Computed values

## hafnium zirconate (Pc), pair made of gallium replacing hafnium and lanthanum replacing hafnium, polar orthorhombic phase, Hf and Zr in alternate (001) planes, charge -1, spin 1/2, about C1 symmetry, nucleus: Zr with 7 O at 2.05 to 2.24 Å, 2.24 Å from the atom with the most spin
hybrid DFT (HSE06) results
remark: this charge is never the stable one; the isotropic part is numerically unsure by about 3 MHz; the isotropic part lacks core polarization
principal ⁹¹Zr hyperfine value (smallest in size): 13.0 MHz
principal ⁹¹Zr hyperfine value (middle in size): 13.7 MHz
principal ⁹¹Zr hyperfine value (largest in size): 15.0 MHz

## amorphous In-Ga-O with In:Ga = 3:1, O atom (of a hydroxyl; neighbours In at 2.14 Å (which has 6 O), In at 2.16 Å (5 O); H at 0.991 Å; 0.99 Å from the defect) at interstitial H (charge -1; as a hydroxyl; nearest metals Ga at 2.4 Å, In at 2.4 Å, In at 2.5 Å, In at 2.7 Å and In at 3.5 Å)
LAK ΔSCF on r2SCAN geometries results
remark: a learned potential made the glass; metals trap two of the electrons, and in HSE06 such forms are almost never as stable as charge +1; includes a lasting rearrangement of the glass; without the cell's charged background, about 0.2 eV higher per unit of positive charge
core-level O 1s binding-energy shift (relative to its element's mean in the defect-free film): 1.21 eV